Simulation summary

According to r2SCAN+rVV10, C6H13CdNO9 in P21 has an elastic constant (C44) of 7.9 GPa, an elastic constant (C55) of 15.2 GPa, an elastic constant (C66) of 14.0 GPa, an elastic constant (C15) of 3.6 GPa, an elastic constant (C25) of -0.2 GPa and an elastic constant (C35) of 2.8 GPa.
At the r2SCAN+U+rVV10 level, Rb2MoBr5Cl in Fmm2 shows an electrons per atom (filled shells, Rb 4p) of 6.0, a band centre from the valence band top (filled shells, Rb 4p) of -9.28 eV, an electrons per atom (filled shells, Mo 4d) of 4.5, a band centre from the valence band top (filled shells, Mo 4d) of -3.00 eV, an electrons per atom (filled shells, Br 4p) of 5.4 and a band centre from the valence band top (filled shells, Br 4p) of -1.49 eV.
At the DFT (r2SCAN) level, MoAl5 in P6322 shows an electrons per atom (filled shells, Mo 4d) of 5.8, a band centre from the Fermi level (filled shells, Mo 4d) of -2.17 eV, an electrons per atom (filled shells, Al 3p) of 2.1 and a band centre from the Fermi level (filled shells, Al 3p) of -4.34 eV.
At the DFT (r2SCAN) level, Sr2In3Ga5 in P-4m2 shows an interband ε2 (0.5 eV) of 52, an interband ε2 (0.75 eV) of 36, an interband ε2 (1 eV) of 27, an interband ε2 (1.25 eV) of 26, an interband ε2 (1.5 eV) of 28 and an interband ε2 (2 eV) of 25.
At the r2SCAN+U+rVV10 level, Mn2RhO6 in P-31m shows an electrons per atom (filled shells, Mn 3d) of 4.8, a band centre from the valence band top (filled shells, Mn 3d) of -4.60 eV, an electrons per atom (filled shells, Rh 4d) of 6.9, a band centre from the valence band top (filled shells, Rh 4d) of -3.35 eV, an electrons per atom (filled shells, O 2p) of 4.8 and a band centre from the valence band top (filled shells, O 2p) of -3.75 eV.
According to r2SCAN+rVV10, GaSeI in Pca21 has an electron mass within layers of 0.42 m_e, an electron density of states mass of 0.44 m_e, an effective density of conduction states at 300 K of 7.3e+18 per cm³, a distance to the next conduction band of 0.27 eV, a hole mass of 1.4 m_e and a hole mass within layers of 1.0 m_e.
At the DFT (r2SCAN) level, CuAuSn6 in C2/m shows a formation energy of 0.06 eV/atom.
According to r2SCAN+rVV10, K3USb2Se6 in C2/m has a theoretical least direct gap of 0.31 eV and a theoretical band gap with spin-orbit coupling of 0.12 eV.
According to DFT (r2SCAN), Ca6Au5Ge in Cmmm has a states at the Fermi level per eV per atom of its element (Ca 3d) of 0.43, a states at the Fermi level per eV per atom of its element (Au 5d) of 0.041, a states at the Fermi level per eV per atom of its element (Ge 4s) of 0.022 and a states at the Fermi level per eV per atom of its element (Ge 4p) of 0.49.
At the DFT (r2SCAN) level, AgZr2TeO8 in C2/m shows a formation energy of -2.20 eV/atom.
According to DFT (r2SCAN), LaZn3P3 in Pnma has a hole mass (along c) of 0.47 m_e, a hole mass (along b) of 0.64 m_e and a hole mass (along a) of 0.98 m_e.
At the DFT (r2SCAN) level, CaNi2Al in Pmmn shows a resistivity times mean free path along worst axis of 53.1 ×10⁻¹⁶ Ω m².
According to r2SCAN+rVV10, the 237Np Mössbauer spectrum of Co2NpCl8 in C2/c has an isomer shift against NpAl2 (Np) of 0.00 mm/s.
According to DFT (r2SCAN), Y2Au4Zn3In in P-4m2 has an electrons per atom (filled shells, Y 4d) of 2.2, a band centre from the Fermi level (filled shells, Y 4d) of -2.41 eV, an electrons per atom (filled shells, Au 5d) of 9.7, a band centre from the Fermi level (filled shells, Au 5d) of -5.04 eV, an electrons per atom (filled shells, Zn 3d) of 10 and a band centre from the Fermi level (filled shells, Zn 3d) of -7.58 eV.
At the r2SCAN+U+rVV10 level, NiIBr4 in C2/c shows a states at Fermi level with spin-orbit coupling of 0.41 per eV per atom.
According to DFT (r2SCAN), La3Ag4Ga2 in C2/m has a mean Bader charge (La) of 1.48 e, a mean Bader charge (Ag) of -0.81 e and a mean Bader charge (Ga) of -0.60 e.
At the DFT (r2SCAN) level, Cr2Te3 (chromium(III) telluride) in P-31c shows a plasma frequency of 1.69 eV, a rms Fermi velocity of 3.41 ×10⁵ m/s, a resistivity times mean free path of 66.6 ×10⁻¹⁶ Ω m², a lowest plasma frequency of 1.54 eV, a highest plasma frequency of 1.95 eV and a resistivity times mean free path along best axis of 54.8 ×10⁻¹⁶ Ω m².
At the r2SCAN+U+rVV10 level, FrTiI3 in C2/m shows a Curie Weiss temperature of -64 K.
At the hybrid DFT (HSE06) level, FrScO2 in Pna21 shows a theoretical band gap of 4.61 eV.
According to r2SCAN+rVV10, K2Sb4S7 in C2/c has a mean Bader charge (K) of 0.83 e, a mean Bader charge (Sb) of 1.22 e and a mean Bader charge (S) of -0.93 e.
According to DFT (r2SCAN), RhPd2In4 in I4/mmm has an interband ε2 (0.5 eV) of 47, an interband ε2 (0.75 eV) of 21, an interband ε2 (1 eV) of 11, an interband ε2 (1.25 eV) of 9.3, an interband ε2 (1.5 eV) of 8.9 and an interband ε2 (2 eV) of 8.9.
At the r2SCAN+U shifted to the HSE06 gap level, brownmillerite Ca2Cr2O5 shows a theoretical onset above band gap of 0.22 eV, an onset of direct absorption at 10 per μm of 4.13 eV, a direct absorption at 589 nm of 0.00 per μm and an efficiency of an ideal solar cell 0.5 μm thick by direct absorption of 8.7 %.
At the hybrid DFT (HSE06) level, K2TlMnBr6 in P-1 shows a theoretical band gap of 0.57 eV.
According to DFT (r2SCAN), Hf5Ge2Sb2 in Cmce has a formation energy of -0.69 eV/atom.